DFT results

With PBEsol, we obtain for Co8NiPt (P3m1) a ρ_calc of 10.92 g/cm^3, an average distance from each atom to its closest neighbor of 2.426 Å, an a-axis lattice constant of 2.524 Å, a c-axis lattice parameter of 19.99 Å and a mean Pt-site bond distance (CN = 12) of 2.588 Å.
With PBEsol, we obtain for CsDySe2 (R-3m) a ρ_calc of 6.011 g/cm^3, an average distance from each atom to its closest neighbor of 3.034 Å, an a-axis lattice constant of 4.194 Å, a c-axis lattice parameter of 24.67 Å and a mean Cs-site bond distance (CN = 6) of 3.536 Å.
Calculations on Ti2Hf3C2N3 (R3m) with PBEsol yield a ρ_calc of 10.61 g/cm^3, an average distance from each atom to its closest neighbor of 2.203 Å, an a-axis lattice constant of 3.146 Å, a c-axis lattice parameter of 38.19 Å and a mean Ti-site bond distance (CN = 6) of 2.185 Å.
With PBEsol, we obtain for ErPS4 (I4_1/amd) a ρ_calc of 3.983 g/cm^3, an average distance from each atom to its closest neighbor of 2.166 Å, an a-axis lattice constant of 8.739 Å, a c-axis lattice parameter of 7.128 Å and a mean first-shell distance at the S site of 2.054 Å.
Calculations on CdAu2GeSe2Te2 (Fmm2) with r²SCAN yield a ρ_calc of 7.151 g/cm^3, an average distance from each atom to its closest neighbor of 2.566 Å, an a-axis lattice constant of 8.698 Å, a b-axis length of 8.792 Å, a c-axis lattice parameter of 12.05 Å and a mean Au-site bond distance (CN = 4) of 2.657 Å.
With r²SCAN, we obtain for Mn5Au (Cmmm) a ρ_calc of 8.525 g/cm^3, an average distance from each atom to its closest neighbor of 2.735 Å, an a-axis lattice constant of 4.011 Å, a b-axis length of 11.43 Å, a c-axis lattice parameter of 4.009 Å and a mean Au-site bond distance (CN = 12) of 2.801 Å.
With r2SCAN+rVV10, we obtain for ordered CaCd0.5Zn0.5OS (P3m1) a ρ_calc of 4.050 g/cm^3, an average distance from each atom to its closest neighbor of 2.186 Å, an a-axis lattice constant of 3.778 Å, a c-axis lattice parameter of 11.74 Å and a mean Ca-site bond distance (CN = 3) of 2.294 Å.
Calculations on Sn2Zn2Au2Sc3 (Cm) with r²SCAN yield a ρ_calc of 8.410 g/cm^3, an average distance from each atom to its closest neighbor of 2.688 Å, an a-axis lattice constant of 10.22 Å, a b-axis length of 4.532 Å, a c-axis lattice parameter of 8.613 Å and a β angle of the conventional unit cell of 117.4 deg.
With PBEsol, we obtain for PtCo3 (P-6m2) a ρ_calc of 13.02 g/cm^3, an average distance from each atom to its closest neighbor of 2.462 Å, an a-axis lattice constant of 2.594 Å, a c-axis lattice parameter of 8.140 Å and a mean Pt-site bond distance (CN = 12) of 2.616 Å.
With r²SCAN, we obtain for Ga5N3As2 (I4/mmm) a ρ_calc of 6.382 g/cm^3, an average distance from each atom to its closest neighbor of 2.123 Å, an a-axis lattice constant of 3.241 Å, a c-axis lattice parameter of 26.78 Å and a mean first-shell distance at the Ga site of 2.147 Å.
With r²SCAN, we obtain for Pb4PdPtBa2 (Amm2) a ρ_calc of 10.08 g/cm^3, an average distance from each atom to its closest neighbor of 3.022 Å, an a-axis lattice constant of 8.018 Å, a b-axis length of 4.642 Å, a c-axis lattice parameter of 12.43 Å and a mean Pb-site bond distance (CN = 8) of 3.229 Å.
Calculations on FeAu (R-3m) (spins alternating (10-11) planes) with PBEsol yield a ρ_calc of 14.45 g/cm^3 and an average distance from each atom to its closest neighbor of 2.688 Å.
With r²SCAN, we obtain for ordered Pb3Mo0.5W1.5O9 (R3) a ρ_calc of 8.413 g/cm^3, an average distance from each atom to its closest neighbor of 1.981 Å, an a-axis lattice constant of 10.12 Å, a c-axis lattice parameter of 14.55 Å and a mean Pb-site bond distance (CN = 12) of 3.027 Å.
Calculations on LuY4P5 (I4/m) with r²SCAN yield a ρ_calc of 5.043 g/cm^3, an average distance from each atom to its closest neighbor of 2.808 Å, an a-axis lattice constant of 8.936 Å, a c-axis lattice parameter of 5.653 Å and a mean Lu-site bond distance (CN = 6) of 2.805 Å.
With HSE06, we obtain for GaB2Sb3 (Imm2) a ρ_calc of 6.001 g/cm^3, an average distance from each atom to its closest neighbor of 2.331 Å, an a-axis lattice constant of 3.874 Å, a b-axis length of 11.71 Å, a c-axis lattice parameter of 5.571 Å and a mean first-shell distance at the Sb site of 2.304 Å.
With PBEsol, we obtain for Sn6AuPt (R-3) a ρ_calc of 9.377 g/cm^3, an average distance from each atom to its closest neighbor of 2.678 Å, an a-axis lattice constant of 6.549 Å, a c-axis lattice parameter of 15.79 Å and a mean Au-site bond distance (CN = 6) of 2.774 Å.
Calculations on Mn8CrVTa6 (I4/mmm) with PBEsol yield a ρ_calc of 12.79 g/cm^3, an average distance from each atom to its closest neighbor of 2.565 Å, an a-axis lattice constant of 4.214 Å, a c-axis lattice parameter of 23.80 Å and a mean first-shell distance at the Ta site of 2.728 Å.
Calculations on Sb4As2SeS2 (P-1) (P-1 order) with PBEsol yield a ρ_calc of 5.672 g/cm^3, an average distance from each atom to its closest neighbor of 2.696 Å, an a-axis lattice constant of 7.015 Å, a b-axis length of 7.869 Å and a c-axis lattice parameter of 9.020 Å.
Calculations on Co7Mn (Im-3m) with PBEsol yield a ρ_calc of 8.994 g/cm^3, an average distance from each atom to its closest neighbor of 2.411 Å, an a-axis lattice constant of 5.568 Å and a mean Co-site bond distance (CN = 8) of 2.411 Å.
With r²SCAN, we obtain for Ti2LaBaC5 (P4/mmm) a ρ_calc of 5.019 g/cm^3, an average distance from each atom to its closest neighbor of 2.240 Å, an a-axis lattice constant of 4.132 Å, a c-axis lattice parameter of 8.371 Å and a mean C-site bond distance (CN = 2) of 2.089 Å.
When Ti2O3 (trigonal, R-3c) is measured, the density is 4.6 g/cm³. Calculations on Ti2O3 (Ia-3) with PBEsol yield a ρ_calc of 4.567 g/cm^3, an average distance from each atom to its closest neighbor of 1.997 Å, an a-axis lattice constant of 9.421 Å and a mean Ti-site bond distance (CN = 6) of 2.035 Å.
With PBEsol, we obtain for BiAgPd3Ni3 (Amm2) (alternating spin-up and spin-down (001) planes) a ρ_calc of 11.74 g/cm^3 and an average distance from each atom to its closest neighbor of 2.649 Å.
Experiment gives unstrained Al3Ti (I4/mmm) a density of 3.35 g/cm³. With r²SCAN, we obtain for L12 Al3Ti (Pm-3m) (biaxially strained by -1.5% in the (001) plane) a ρ_calc of 3.534 g/cm^3, an average distance from each atom to its closest neighbor of 2.754 Å, a minimum first-shell coordination distance d_min of Al of 2.754 Å, a longest center-to-vertex distance in the Al coordination polyhedron of 2.788 Å and an out-of-plane strain normal to (001) of 0.943 %.
Calculations on ordered CdS0.5Te0.5 (R3m) with r²SCAN yield a ρ_calc of 5.302 g/cm^3, an average distance from each atom to its closest neighbor of 2.646 Å, an a-axis lattice constant of 4.396 Å, a c-axis lattice parameter of 43.17 Å and a mean Cd-site bond distance (CN = 4) of 2.700 Å.